DFT results

Task: estimate the HSE06 on r²SCAN geometries result for an In atom (bonded to 7 O; to 6 O without the defect; 3.98 Å from the defect) at interstitial H (charge -1; as H on metal; nearest metals In at 1.8 Å, Ga at 2.5 Å, Ga at 2.8 Å, Ga at 2.9 Å and Ga at 3.0 Å) in amorphous In-Ga oxide (In:Ga = 2:1) (remark: such values missed their lab check, which had only other elements; a learned potential made the glass; usually not the lowest form at this charge; includes a lasting rearrangement of the glass).
Answer: quadrupole coupling constant C_Q of ¹¹⁵In 236 MHz